BaOsIrB$_{2}$ in I$\bar{4}$m2, gap: HSE06, wavelength: 248, period: 100, width: 30, height: 200 by r²SCAN, with independent particles => film refractive index at 248 nm 2.66, thin-film extinction coefficient (k) at λ = 248 nm 1.63
NaVN$_{2}$ in I$\bar{4}$2d, gap: HSE06, wavelength: 248, period: 100, width: 30, height: 150 by r²SCAN with the gap of HSE06, with independent particles => film refractive index at 248 nm 2.01, thin-film extinction coefficient (k) at λ = 248 nm 1.16
Na2MgCd3Al2Te8 in P-4, gap: G0W0, wavelength: 248, period: 100, width: 30, height: 150 by r²SCAN with the gap of G₀W₀@r²SCAN, with independent particles => film refractive index at 248 nm 2.84, thin-film extinction coefficient (k) at λ = 248 nm 1.33
Sc2WC2N in P-3m1, gap: HSE06, wavelength: 248, period: 100, width: 30, height: 150 by r²SCAN, with independent particles => film refractive index at 248 nm 2.91, thin-film extinction coefficient (k) at λ = 248 nm 2.02
Ag$_{2}$Cd$_{2}$Ga$_{2}$Te$_{3}$Se$_{3}$ in C2, gap: G0W0, wavelength: 248, period: 100, width: 30, height: 150 by r²SCAN with the gap of G₀W₀@r²SCAN, with independent particles => film refractive index at 248 nm 2.80, thin-film extinction coefficient (k) at λ = 248 nm 1.57
Pb$_{6}$ZrO$_{8}$ in P2$_{1}$/c, gap: HSE06, wavelength: 248, period: 100, width: 30, height: 150 by r²SCAN with the gap of HSE06, with independent particles => film refractive index at 248 nm 2.78, thin-film extinction coefficient (k) at λ = 248 nm 1.59